DFT results

| compound | space group | system | method | remark | result |
|---|---|---|---|---|---|
| CsI | Fm-3m | (001) surface, 11.4 Å film | LDA | - | surface formation energy 0.1 J/m^2 |
| orthorhombic Ta2HfSi6 | C222 | - | PET-MAD-S 1.6 (machine-learned potential) | - | ΔH_f -0.5 eV atom⁻¹ |
| tetragonal ordered PbMo0.5W0.5O4 | I-4 | - | r2SCAN | doubtful: it includes the strain energy of another functional's geometry | mixing energy relative to PbWO4 and PbMoO4 in the I41/a structure 0.144 meV atom⁻¹ |
| orthorhombic scandium niobate | Cmc2_1 | - | MACE-MPA-0 (machine-learned potential) | - | ΔH_f -3.1 eV atom⁻¹ |
| tetragonal ordered Mg0.2Cd0.8S0.8Te0.2 (100) surface | I-4m2 | film thickness 6.4 Å | PET-OMat-S+D3(BJ) (machine-learned potential) | - | surface formation energy 0.6 J/m^2 |
| Sr2AgO4 | I4/mmm | (001) surface, 12.5 Å film | AM05 | - | work function 3.8 eV |
| In5GaSe6 | Cm | sheet, 1 layer | HSE06@PBE | doubtful | E_vac − E_CBM 4.1 eV |
| monoclinic ordered GaAs0.75P0.25 | Cm | neutral phosphorus on the arsenic site (P(As)) (site 3 of 3), vs. pure elements, 32 atoms/cell | PBEsol | - | ΔE_f -0.2 eV |
| tetragonal Si3C | P-4m2 | antimony dopant on a silicon site (Sb(Si)) (next to 4 Si), 16.7% Sb-doped | revTPSS | - | near-Fermi-level density of states (DOS, window half-width ≈ 0.4 eV) 0.233 states/eV per atom |
| CsCl-type AlSc | - | - | r²SCAN+SOC | - | near-Fermi-level density of states (DOS, window half-width ≈ 0.4 eV) 0.449 states/eV per atom |
| InAu2Bi | P-6m2 | (11-20) surface, 6.6 Å film | r2SCAN | doubtful: it includes the strain energy of another functional's geometry | surface formation energy 0.6 J/m^2 |
| tetragonal ZnBeO2 (110) surface | I-42d | film thickness 7.6 Å | MACE-MPA-0 (machine-learned potential) | - | surface formation energy 1.2 J/m^2 |